Calculated properties

- tetragonal zirconium nickel copper silicide (ZrNiCuSi2) in I-4m2, -1.2% uniaxial strain along [100]: DFT-LDA D(E) averaged from about 0.2 eV below to about 0.2 eV above EF 0.283 states/eV per atom, energy relative to the unstrained structure 1.258 meV per atom, σ_uniaxial (tensile > 0) -2.449 GPa
- A15 Cr3Ge, -4.5% biaxial strain in the (111) plane: r2SCAN meta-GGA D(E) averaged from about 0.2 eV below to about 0.2 eV above EF 0.703 states/eV per atom, energy relative to the unstrained structure 78.34 meV per atom, mean in-plane normal stress in the tension-positive convention -25.30 GPa
- rhombohedral potassium samarium selenide (KSmSe2) in R-3m: HSE06 hybrid DFT D(E) averaged from about 0.2 eV below to about 0.2 eV above EF 0.740 states/eV per atom, near-EF spin polarization 98.76 %, largest local magnetic moment (spin contribution) 5.400 Bohr magnetons
- orthorhombic intermetallic HfCoZn in Cmcm: HSE06 hybrid DFT D(E) averaged from about 0.2 eV below to about 0.2 eV above EF 0.355 states/eV per atom
- cubic intermetallic Pd7Al in Fm-3m, on the lattice of Ag7Al: DFT (PBEsol) D(E) averaged from about 0.2 eV below to about 0.2 eV above EF 1.546 states/eV per atom
- tetragonal intermetallic LaCuGa6 in P4/mmm: HSE03 D(E) averaged from about 0.2 eV below to about 0.2 eV above EF 0.175 states/eV per atom
- tetragonal molybdenum palladium nickel germanide (MoPdNi2Ge2) in P4mm, -0.5% uniaxial strain along [001]: DFT (PBEsol) D(E) averaged from about 0.2 eV below to about 0.2 eV above EF 0.840 states/eV per atom, energy relative to the unstrained structure 0.191 meV per atom, σ_uniaxial (tensile > 0) -0.911 GPa
- tetragonal intermetallic Pd3Au in I4/mmm, at 2 GPa: HSE06 hybrid DFT D(E) averaged from about 0.2 eV below to about 0.2 eV above EF 0.907 states/eV per atom, Fermi-surface average of vF 4.068 10⁵ m/s